{"formula": "SrPt4Ge2", "sg": "P42/mnm", "xc": "DFT (r2SCAN)", "DOS at the Fermi level [per eV per atom]": 0.41}
{"formula": "Na₃SbTb₂Te₆", "sg": "C2/m", "xc": "r2SCAN+rVV10 shifted to the HSE06 gap", "remark": "4f levels left out", "calculated E_onset − Eg [eV]": 0.13, "threshold energy for direct absorption of 10 per micrometer [eV]": 2.46, "α_direct at λ = 589 nm [per μm]": 0.00, "ideal PCE at 0.5 μm absorber thickness (direct transitions only) [%]": 13.6}
{"formula": "Al₂NiY₆", "sg": "P6̄2m", "xc": "DFT (r2SCAN)", "reflectance at 450 nm [%]": 49, "reflectance at 550 nm [%]": 47, "reflectance at 633 nm [%]": 45, "reflectance at 650 nm [%]": 45}
{"formula": "Cl₆NbTl", "sg": "C2/c", "xc": "r2SCAN with spin–orbit coupling", "spin splitting ΔEVB [meV]": 0.00, "valence-band spin-splitting constant [eV Å]": 0.00, "spin splitting of the conduction band [meV]": 0.00, "conduction-band spin-splitting coefficient α [eV Å]": 0.00}
{"formula": "C10H10N4", "sg": "P-1", "xc": "r2SCAN+rVV10", "mh* (6° from c) [m_e]": 1.2, "hole effective mass at 12° from [11̄0] [m_e]": 2.0, "hole effective mass at 23° from [110] [m_e]": 37}
{"formula": "BaS₂Se", "sg": "C2/c", "xc": "r2SCAN+rVV10 shifted to the HSE06 gap", "n(0)": 2.39, "optical permittivity ε_opt": 5.73, "589 nm refractive index": 2.60, "Δn (long-wavelength limit)": 0.545, "refractive-index anisotropy at 589 nm": 0.705, "threshold energy for direct absorption of 1 per micrometer [eV]": 2.01}
{"formula": "AgAl₃La₂", "sg": "Fmmm", "xc": "DFT (r2SCAN)", "Al 3p electron count per atom (filled states)": 2.3, "mean energy of the filled aluminum 3p states measured from the Fermi level [eV]": -1.87}
{"formula": "In₃IrSr", "sg": "Imma", "case": "iridium-193 Mössbauer spectra", "xc": "DFT (r2SCAN)", "isomer shift (IS) at the Ir site relative to Ir metal [mm/s]": -0.54}
{"formula": "Ir₂LaZnZr", "sg": "I4̄m2", "xc": "DFT (r2SCAN)", "Zr NQCC (absolute value) [MHz]": 12.8, "position of the highest-frequency peak in the zirconium NQR spectrum [MHz]": 3.84, "principal EFG component Vzz at the Zn site [×10²¹ V/m²]": 0.13, "EFG asymmetry parameter η at the Zn site": 0.00, "Zn NQCC (absolute value) [MHz]": 0.398, "position of the highest-frequency peak in the zinc NQR spectrum [MHz]": 0.119}
{"formula": "Ag₂AuCl₆Pd", "sg": "P1", "xc": "r2SCAN+rVV10", "net spin moment [μB per atom]": 0.00}
{"formula": "Ca₄NPt₂", "sg": "I4/mmm", "xc": "DFT (r2SCAN)", "principal EFG component Vzz at the N site [×10²¹ V/m²]": 2.62, "EFG asymmetry parameter η at the N site": 0.00, "N NQCC (absolute value) [MHz]": 1.30, "position of the highest-frequency peak in the nitrogen NQR spectrum [MHz]": 0.972}
{"formula": "BaP₂RhTi", "sg": "I4̄m2", "xc": "DFT (r2SCAN)", "Ti NQCC (absolute value) [MHz]": 25.5, "position of the highest-frequency peak in the titanium NQR spectrum [MHz]": 5.47, "principal EFG component Vzz at the Rh site [×10²¹ V/m²]": 4.65, "EFG asymmetry parameter η at the Rh site": 0.00, "principal EFG component Vzz at the P site [×10²¹ V/m²]": 4.81, "EFG asymmetry parameter η at the P site": 0.66}
{"formula": "Ga₂Te₄Zn", "sg": "P4̄2m", "xc": "r2SCAN+rVV10", "Ga–Te nearest-neighbor distance [Å]": 2.64, "Zn–Te nearest-neighbor distance [Å]": 2.64}
{"formula": "HgCdS2", "sg": "Pmn21", "xc": "r2SCAN+rVV10", "principal EFG component Vzz at the Cd site [×10²¹ V/m²]": 0.42, "EFG asymmetry parameter η at the Cd site": 0.91}
{"formula": "9M-BaIrO₃", "case": "iridium-193 Mössbauer spectra", "xc": "DFT (r2SCAN)", "mean IS (vs. metallic Ir) [mm/s]": -1.06}
{"formula": "Ni₃Rh₃Ti₂", "sg": "Pmmm", "xc": "DFT (r2SCAN)", "shear modulus μ [GPa]": 114, "modulus of elasticity [GPa]": 293, "Poisson's ratio σ": 0.28, "mass per unit volume [g/cm^3]": 9.41, "bulk modulus −V(∂P/∂V) [GPa]": 223, "universal anisotropy factor AU": 0.58}